DFT results

Compound  System  Method  Remark  Result
substitutional Cl at the O site in a-InGaZnO with In:Ga:Zn = 3:2:1  at an O site originally bonded to Ga at 1.88 Å, Ga at 1.89 Å, In at 2.25 Å, In at 2.29 Å  HSE06 (relaxed in HSE06)  a learned potential made the glass; not checked against measurements; one site in one model; one of its charges may have a lower form; includes a lasting rearrangement of the glass  transition level below conduction band (+1/-1) -0.58 eV
interstitial O in amorphous Ga-Zn-O with an Ga/Zn atomic ratio of 5/1  at a site where it rests at charge 0 as a peroxide ion, with O bonded to Ga at 1.89 Å, and O bonded to Ga at 1.93 Å, Ga at 1.96 Å  HSE06 hybrid DFT  a learned potential made the glass; not checked against measurements, and a related check on crystals missed; the RPA puts such levels lower in energy; one site in one model  transition level below conduction band (0/-2) 1.47 eV
O on N's site beside O on N's site in free-standing monolayer h-BN  -  HSE06 hybrid DFT  the conduction band edge is a weakly bound state; a charge is only barely stable; such values missed their lab check  transition level below conduction band (0/-1) 0.14 eV
O_i in a-In-Ga-Zn-O (In:Ga:Zn = 1:2:1)  at a site where it rests at charge 0 as a peroxide ion, with O bonded to In at 2.11 Å, In at 2.21 Å, and O bonded to Zn at 2.03 Å, Zn at 2.21 Å, In at 2.25 Å  DD-PBE0  a learned potential made the glass; not checked against measurements, and a related check on crystals missed; one site in one model  transition level below conduction band (0/-2) 1.21 eV; transition level above valence band (0/-2) 2.63 eV
substitutional F at the O site in a-InGaZnO with In:Ga:Zn = 1:3:2  at an O site originally bonded to Ga at 1.87 Å, Ga at 1.87 Å, Ga at 1.88 Å  r2SCAN meta-GGA  a learned potential made the glass; not checked against measurements; one site in one model; one of its charges may have a lower form; in a larger cell the conduction band may take its electrons  transition level below conduction band (+1/-1) -0.88 eV
O_i in a-In-Ga-Zn-O (In:Ga:Zn = 5:1:6)  at a site where it rests at charge 0 as a peroxide ion, with O bonded to Zn at 1.97 Å, Zn at 1.99 Å, and O bonded to In at 2.15 Å, In at 2.24 Å  r2SCAN meta-GGA  a learned potential made the glass; not checked against measurements, and a related check on crystals missed; the RPA puts such levels lower in energy; one site in one model; includes a lasting rearrangement of the glass  transition level below conduction band (0/-2) 0.47 eV
oxygen vacancy (V_O) in amorphous indium zinc oxide with In:Zn = 1:1  162-atom sample no. 4  HISS  a learned potential made the glass; not checked against measurements  transition level below conduction band (+2/0, between each charge's most stable site) -0.05 eV
substitutional N at the O site in a-InGaZnO with In:Ga:Zn = 4:1:1  at an O site originally bonded to In at 2.04 Å, In at 2.09 Å, In at 2.12 Å  HSE06 hybrid DFT  a learned potential made the glass; not checked against measurements, and a related check on crystals missed; the RPA puts such levels lower in energy; one site in one model  transition level below conduction band (+1/-1) 0.16 eV